First-principles data

When the band of the bend of OH bonded to Si (one mode per cell) at the reacting site before the step Mg-O-H* + Hf(NMe2)4 → Mg-O-Hf(NMe2)3* + HNMe2 (earlier: MgCp2 binds at O-H and loses Cp as CpH, then H2O replaces the grafted group's Cp with OH, releasing CpH) on SiO2(101) (α-cristobalite, 4.9 single silanols/nm²) (slab model with a cell area of 1.6 nm²) is calculated with rev-vdW-DF2 (remark: such values missed their lab check in r2SCAN+rVV10; other bonds also changed, which the equation doesn't show), the wave number (harmonic) is 1041 1/cm.

When the Zr_Hf–Si_Hf center in ferroelectric orthorhombic hafnium oxide (charge -1, spin 1/2, about C1 symmetry, nucleus: Hf with 7 O at 2.11 to 2.25 Å, 3.28 Å from the atom with the most spin) is calculated with PBEsol on HSE06 geometries (remark: the electron may be partly the host's own), the integrated spin magnetization in the atom's Voronoi volume is 0.010 electrons.